First-principles data

Q: What does HSE06//r2SCAN+rVV10 give for initially bare amorphous InGaZnO4, after replacing 6.0 O per nm² by S (1.16 nm² cell) (remark: a rebuilt layer, which a real surface needn't reach; one patch of a glass that a learned potential made)?
A: The shift of the vacuum level from the unmodified surface (against the potential deep in the slab) is -0.07 eV.

Task: estimate the RPBE//r2SCAN+rVV10 result for amorphous HfO2 with an initial OH coverage of 6.7 nm⁻², after substitution of 1.7 OH/nm² by Br (1.20 nm² slab cell) (remark: a rebuilt layer, which a real surface needn't reach; one patch of a glass that a learned potential made).
Answer: shift of the vacuum level from the unmodified surface (against the potential deep in the slab) 0.99 eV

Task: estimate the r2SCAN+rVV10 result for pristine AlN(10-10) after adsorption of 4.3 HBr/nm² (0.93 nm² slab cell).
Answer: shift of the vacuum level from the unmodified surface (against the potential deep in the slab) 1.56 eV

Task: estimate the HSE06//r2SCAN+rVV10 result for a rearranged form of amorphous SiO2 with OH, after replacing 0.7 OH per nm² by Cl (1.45 nm² cell) (remark: one patch of a glass that a learned potential made).
Answer: shift of the vacuum level from the unmodified surface (against the potential deep in the slab) 0.11 eV

Task: estimate the HSE06//r2SCAN+rVV10 result for hydroxylated anatase TiO2(001), with 4.7 terminal OH per nm², after replacing 1.6 OH per nm² by Br (1.28 nm² cell) (remark: a rebuilt layer, which a real surface needn't reach).
Answer: shift of the vacuum level from the unmodified surface (against the potential deep in the slab) 0.21 eV

Q: What does rev-vdW-DF2//r2SCAN+rVV10 give for silicon (100)-(2×1) whose dimers each hold one OH and one hydrogen, all OH on the same side of the row, after 0.8 OH per nm² are replaced by chlorine (1.18 nm² slab cell) (remark: r2SCAN+rVV10 missed its lab check on level shifts)?
A: The shift of the vacuum level from the unmodified surface (against the potential deep in the slab) is 0.37 eV.

Q: What does rev-vdW-DF2//r2SCAN+rVV10 give for Si0.5Ge0.5(100), with OH on each dimer's Si and H on its Ge, on alternate sides of the row, after replacing 2.4 OH per nm² by F (1.23 nm² slab cell) (remark: one random arrangement of the alloy; r2SCAN+rVV10 missed its lab check on level shifts)?
A: The shift of the vacuum level from the unmodified surface (against the potential deep in the slab) is 0.67 eV.

Q: What does RPBE//r2SCAN+rVV10 give for a rearranged NH2- and NH-terminated amorphous Si3N4 surface at an adsorbed HCl coverage of 0.9 nm⁻² (1.16 nm² slab cell) (remark: a rebuilt layer, which a real surface needn't reach; one patch of a glass that a learned potential made)?
A: The shift of the vacuum level from the unmodified surface (against the potential deep in the slab) is -0.01 eV.

Q: What does rev-vdW-DF2//r2SCAN+rVV10 give for an initially clean α-Al2O3(0001) slab in which 7.3 oxygen atoms per nm² have each been exchanged for 2 F (1.37 nm² slab cell) (remark: a rebuilt layer, which a real surface needn't reach)?
A: The shift of the vacuum level from the unmodified surface (against the potential deep in the slab) is 2.56 eV.

Q: What does rev-vdW-DF2//r2SCAN+rVV10 give for the initially clean wurtzite ZnO(10-10) surface after adsorption of 3.0 HCl molecules per nm² (1.34 nm² slab cell)?
A: The shift of the vacuum level from the unmodified surface (against the potential deep in the slab) is 0.65 eV.

Q: What does RPBE//r2SCAN+rVV10 give for 4H-SiC(0001), with one H on each top Si atom, after adsorbing 3.1 HF per nm² (0.98 nm² slab cell) (remark: a rebuilt layer, which a real surface needn't reach; on the hexagonally stacked one of this polytype's two terraces; r2SCAN+rVV10 missed its lab check on level shifts)?
A: The shift of the vacuum level from the unmodified surface (against the potential deep in the slab) is 0.09 eV.

Q: What does r2SCAN+rVV10 give for monolayer MoS2 with 8.6 S atoms per nm² each replaced by 2 O (1.40 nm² slab cell) (remark: a rebuilt layer, which a real surface needn't reach)?
A: The shift of the vacuum level from the unmodified surface (against the potential deep in the slab) is 1.61 eV.